Simulation summary

Calculations on the Ba–In complex (BaHf–InHf) in monoclinic HfO<sub>2</sub> (P2<sub>1</sub>/c) with r2SCAN (remark: the host may rearrange around Ba_Hf–In_Hf(-1)) yield a metastable (2-/-) charge transition level above the VBM of 1.15 eV.